Simulation summary

| formula | symmetry | case | method | remark | WF [eV] | experiment |
|---|---|---|---|---|---|---|
| ScAuGe | F-43m | (110) surface, 8.9 Å film | PBE+rVV10L | - | 4.13 | - |
| rock-salt NbC (001) | Fm3̄m | d_slab = 6.7 Å | DFT-PBEsol | - | 3.62 | NbC (Fm-3m): work function 3.8 eV |
| HfTiC2 | Pmmn | (010) surface, 6.8 Å film | DFT-PBEsol | - | 4.07 | - |
| iron cobalt boride FeCoB₂ | Pmn2₁ | (100)-oriented surface, d_slab = 6.0 Å | DFT-PBE | - | 5.01 | - |
| ruthenium nickel silicide RuNiSi₂ | P2₁ | (001)-oriented surface, d_slab = 9.1 Å | DFT-PBEsol | - | 4.45 | - |
| intermetallic MnFe₂CoNi₂ (001) | P2/m | d_slab = 12.2 Å | WC | - | 4.72 | - |
| ruthenium germanide RuGe | Pm3̄m | (110)-oriented surface, d_slab = 8.5 Å | DFT-PBEsol | - | 4.84 | - |
| orthorhombic NiGe | Pnma | (010) surface, 7.0 Å film | DFT-PBE | - | 4.55 | - |
| Hf3S4 | C2/m | (001) surface, 16.9 Å film | DFT-PBE | - | 3.44 | - |
| intermetallic Sr₂Bi (100) | I4/mmm | d_slab = 7.5 Å | DFT-PBEsol | - | 2.73 | - |
| rock-salt PbSe (110) | - | d_slab = 10.8 Å | DFT-PBE | - | 4.33 | - |
| SnZrS₂Se₂ | Pm | two-dimensional (2D) nanosheet, thickness of 2 layers | rev-vdW-DF2 | doubtful | 6.22 | - |
| In (101) | I4/mmm | d_slab = 8.1 Å | DFT-PBEsol | - | 3.95 | In (tetragonal, In type, I4/mmm): work function 4.08 eV |
| yttrium thallium germanide YTlGe | Cmcm | (010)-oriented surface, d_slab = 10.3 Å | DFT-PBE | - | 3.35 | - |
| WNbCN (112̄0) | P3m1 | d_slab = 8.8 Å | BLYP | - | 3.68 | - |
| molybdenum nitride MoN | P6₃/mmc | (112̄0)-oriented surface, d_slab = 7.1 Å | DFT-PBE | - | 4.23 | MoN (phase not stated): work function 5.33 eV (capacitor top electrode material) |
| tetragonal WSi₂ (001) | - | d_slab = 7.9 Å | DFT (LDA) | - | 4.64 | WSi2 (I4/mmm): work function 4.62 eV |
| AgCuPdSn | Pmn21 | (100) surface, 6.8 Å film | DFT-PBEsol | - | 4.68 | - |
| nickel selenide NiSe | P4/nmm | two-dimensional (2D) nanosheet, thickness of 3 layers | DFT (LDA) | - | 5.07 | - |
| Ta2Si | I4/mcm | (101) surface, 5.8 Å film | DFT (LDA) | - | 4.18 | - |
| intermetallic MnCoPtNi (110) | Pmm2 | d_slab = 8.5 Å | DFT-PBEsol | - | 5.03 | - |
| Fe2CoNi | P4/mmm | (110) surface, 6.8 Å film | vdW-DF-C09 | - | 4.55 | - |
| rock-salt TiC (110) | Fm3̄m | d_slab = 6.1 Å | DFT-PBE | - | 3.61 | work function 3.7 eV ((110) face) |
| zirconium titanium niobium nitride ZrTiNbN₃ | Imm2 | (010)-oriented surface, d_slab = 4.4 Å | DFT-PBEsol | - | 2.41 | - |